First-principles data

PBE0-D3(BJ) on r2SCAN+rVV10 geometries gives one HCl molecule in non-crystalline sp² BN (most favorable site in one cell, center to nearest glass atom 3.25 Å before insertion, shortest contact after insertion 2.16 Å for H–N) (remark: not checked against measurements; the glass is a bond-switching model; for the intact gas, which may also react with the glass) a solution energy (relative to the free gas, negative if bound) of -0.59 eV.

optB86b-vdW on r2SCAN geometries predicts that a substitutional molybdenum impurity at the zirconium site (MoZr) in hexagonal ZrB₂ (P6/mmm) (element-rich limits at μi = μi(pure element) or where a vacancy formation energy reaches zero, other compounds neglected) (remark: not checked against measurements; may not be converged with the cell's size) has a heat of solution of bulk molybdenum at the Zr-rich limit of 2.42 eV and a heat of solution of bulk molybdenum at the B-rich limit of -0.73 eV.

PBEsol on r2SCAN geometries gives a substitutional aluminum impurity at the nitrogen site (AlN) in cubic TiN (Fm-3m) (remark: not checked against measurements) a dissolution energy of Al with bulk Al and N₂ as reference states of 8.81 eV.

DD-PBE0 on r2SCAN geometries gives an excess Mn atom in non-crystalline SiO₂ (q = +3, EF = Eg/2 above the VBM, average of the lowest-energy sites of all cells) (remark: not checked against measurements; a learned potential made the glass) a solution energy relative to an isolated Mn atom of 2.86 eV.

HSE06 on r2SCAN geometries gives an excess Li atom in non-crystalline Ga₂O₃ (q = +1, EF = Eg/2 above the VBM, average of the lowest-energy sites of all cells) (remark: not checked against measurements; a learned potential made the glass) a solution energy relative to an isolated Li atom of -5.24 eV.

DFT-r2SCAN gives a substitutional copper impurity at the vanadium site (Cu_V) in trigonal V₂N (P-31m) (element-rich limits at μi = μi(pure element) or where a vacancy formation energy reaches zero, other compounds neglected) (remark: not checked against measurements) a heat of solution of bulk copper at the V-rich limit of 2.76 eV and a heat of solution of bulk copper at the N-rich limit of 1.12 eV.

PBEsol on r2SCAN geometries predicts that an extra Mg atom in amorphous SiO2 of ordinary density, built by bond switching (charge 0, mean over cells' lowest sites) (remark: not checked against measurements; the glass is a bond-switching model) has a heat of solution relative to bulk Mg of 0.54 eV and a solution energy relative to an isolated Mg atom of -1.17 eV.

DFT-r2SCAN gives a substitutional silicon impurity at the nitrogen site (SiN) in tetragonal Mo₂N (I4₁/amd) (remark: not checked against measurements; the host's order may not be its lowest; the perfect host can distort, which makes this less sure) a dissolution energy of Si with bulk Si and N₂ as reference states of 4.02 eV.